DFT results

Crystal & Space group & Functional & Intraband plasma frequency [eV] & √⟨v_F²⟩ [×10⁵ m/s] & λ × ρ0 [×10⁻¹⁶ Ω m²] & Smallest principal plasma frequency [eV] & Largest principal value of ωp [eV] & Best-axis ρλ [×10⁻¹⁶ Ω m²] \\
\hline
Mg14GaSi & P-6m2, No. 187 & r²SCAN & 5.09 & 7.33 & 14.6 & 4.97 & 5.33 & 13.6 \\
RuRh6Ga & P4/mmm, No. 123 & r²SCAN & 5.37 & 4.61 & 8.32 & 3.58 & 6.07 & 6.61 \\